DFT results

HBr(a) → Br(a) + H(a) dissociation step on the Mo(321) facet; RPBE//rev-vdW-DF2 (remark: the saddle is mainly another motion than the bond's breaking); activation barrier relative to the adsorbed reactant 0.08 eV; ETS − E(gas-phase reactant) -0.04 eV
the gas-phase reaction InMeCl2 → InMeCl + Cl; CCSD(T)//PBE0-D3(BJ) (remark: not checked against measurements); bond strength as the dissociation enthalpy at T = 298 K 378.8 kJ mol⁻¹
wurtzite ZnO, point defect Li_i, in the q = +1 charge state; DFT (r2SCAN) (remark: such values missed their lab check); O 1s binding-energy shift from the defect-free crystal in the initial-state approximation (average of 3 atoms 1.9 Å from the defect center) 0.60 eV; O 1s initial-state CLS (binding-energy scale, perfect-crystal reference) of one atom at a distance of 2.5 Å from the defect centre 0.53 eV; O 1s binding-energy shift from the defect-free crystal in the initial-state approximation (average of 2 atoms 2.6 Å from the defect center) 0.53 eV; O 1s binding-energy shift from the defect-free crystal in the initial-state approximation (average of 3 atoms 3.8 Å from the defect center) 0.40 eV
the gas-phase dissociative electron attachment e⁻ + SiF2ClI → SiF2I + Cl⁻; r²SCAN-D4//ωB97X-D3(BJ) (remark: not checked against measurements); thermochemical onset at 0 K 1.09 eV
gas-phase reaction Ti(OEt)4 + H2O → Ti(OH)(OEt)3 + EtOH; r²SCAN-D4//PBE0-D3(BJ) (remark: not checked against measurements; the saddle lies below the separated products; the barrier from the reactants' complex may be much higher); one-step enthalpic barrier at 298 K, measured from the isolated reactants -2.0 kJ mol⁻¹
a-InGaZnO4 (cooling rate 3 K/ps), O atom (neighbours Ga at 1.87 Å (which has 4 O), In at 2.13 Å (5 O), Zn at 2.15 Å (5 O), In at 2.55 Å (6 O); 3.91 Å from the defect) at interstitial H (charge -1; as H on metal; nearest metals Zn at 1.6 Å, Zn at 1.8 Å, Ga at 3.0 Å, Zn at 3.4 Å and Zn at 3.4 Å); HSE06 on r²SCAN geometries (remark: such values missed their lab check; a learned potential made the glass; usually not the lowest form at this charge; includes a lasting rearrangement of the glass); NQCC C_Q for ¹⁷O -3.06 MHz; quadrupole asymmetry parameter η 0.50
surface reaction TiCl4* → TiCl3* + Cl* on the Al-terminated γ-TiAl(110) surface; RPBE//rev-vdW-DF2 (remark: this method puts whole depositions too far uphill; may include the slab's own magnetism); ΔrE for separately adsorbed species 0.31 eV
an isolated pair of neutral Co and Ir atoms, lowest electronic state found, classical scattering by the repulsive part of the potential, Ir striking Co at rest, by laboratory energy; scalar-relativistic r²SCAN (remark: not checked against measurements); nuclear stopping cross section at 426 eV 618 eV Å²; nuclear stopping cross section at 1278 eV 1230 eV Å²; nuclear stopping cross section at 4262 eV 2410 eV Å²; nuclear stopping cross section at 12785 eV 4080 eV Å²
amorphous SiO2 with a surface OH density of 4.1 nm⁻², C atom (in a molecule with no bond to the surface; bonded to 3 H and C; C-C 1.53 Å; one of 2 alike) of intact adsorbed Zr(NEtMe)4, surface coverage 0.69 nm⁻²; HSE06 ΔSCF on r²SCAN+rVV10 geometries (remark: its lab check passed, but had no case like this; one small patch, and a learned potential made the glass; the surface is metastable, as it has a lower form; at best metastable, as a reacted form is lower); C 1s BE (vs. E_vac of the adsorbate-free surface, one-point calibration to experiment) 290.66 eV
zinc-blende GaAs [F-43m], interstitial C, charge 0, spin 1, about Cs symmetry, nucleus: Ga with 1 C at 1.97 Å and 3 As at 2.43 to 2.54 Å, 1.97 Å from the atom with the most spin, the lower in isotropic coupling's size of 2 such; hybrid DFT (HSE06) (remark: the isotropic part lacks core polarization); ⁶⁹Ga isotropic hyperfine coupling 73.2 MHz; anisotropic part (A∥ − a_iso)/2 of the ⁶⁹Ga hyperfine interaction 3.97 MHz
single Cu adatom on Co(0001) with Ga in a quarter of its top layer; r²SCAN+rVV10 (remark: not checked against measurements; the added element's arrangement is assumed); activation energy for adatom hopping along the easiest direction 0.367 eV
amorphous oxide with a metal composition of In:Ga:Zn = 3:1:1, Ga atom (neighbours O at 1.83, 1.88, 2.03 and 2.14 Å; nearest metal In at 3.02 Å; 1.83 Å from the defect) at an O vacancy (charge +1; the missing O was bonded to 2 In and 1 Ga; nearest metals Ga at 1.8 Å, In at 2.0 Å, In at 2.9 Å, In at 3.3 Å and Zn at 3.3 Å); LAK on r²SCAN geometries (remark: a learned potential made the glass; this form is never the stable one in HSE06); s-projected atomic spin population (PAW sphere) 0.053 electrons; p spin population ρp inside the atom's PAW sphere 0.052 electrons; atomic d spin population ρd within the PAW radius 0.006 electrons
indium gallium oxide (amorphous, 1 In per 5 Ga), Ga atom (bonded to 5 O at 1.84 to 2.17 Å), pristine, quenched model 1; LAK on r²SCAN geometries (remark: such values missed their lab check; a learned potential made the glass; the sign means little, as η is near 1); C_Q (e²qQ/h) of ⁷¹Ga -24.9 MHz
Si-I, point defect Zr_i, spin magnetic moments of 2 and 3 μB in charge states +2 and +1, respectively; hybrid DFT (HSE06) (remark: the spin is unsure); (2+/+) CTL above the VBM 0.27 eV; (2+/+) CTL below the CBM 0.87 eV; vs experiment: Si (Fd-3m): defect level above the valence band 0.32 eV (single crystal, for Zr, double donor, interstitial, DLTS)
amorphous-phase Si4O5N2, one CO molecule, bottleneck in one amorphous cell, ringed by 6 Si, 3 N and 3 O atoms, centred 2.05 Å from the closest atom of the unperturbed matrix, shortest contact d(O–O) = 2.47 Å; r²SCAN+rVV10 (remark: a learned potential made the glass; for the intact gas, which may also react with the glass); jump length across the barrier 4.1 Å; maximum net displacement of a glass atom in the jump over the barrier 0.6 Å; single-hop migration barrier from the shallower site (coarser settings) 0.11 eV; saddle-point energy of that single hop relative to its lower-energy endpoint (lower-precision settings) 1.18 eV
(10-10)-oriented 180° domain wall in AlN with the wurtzite structure, IDB* (zigzag) inversion domain wall, biaxial strain -4% normal to the polar axis; HSE06 on r²SCAN+rVV10 geometries (remark: not checked against measurements; small changes of the gap are unreliable); calculated band-gap energy (of a single domain, on the supercell's k-mesh) 6.10 eV; calculated band-gap energy (with the walls, on the supercell's k-mesh) 6.10 eV; VBM shift relative to a single domain -0.02 eV; conduction band minimum relative to that of a single domain -0.02 eV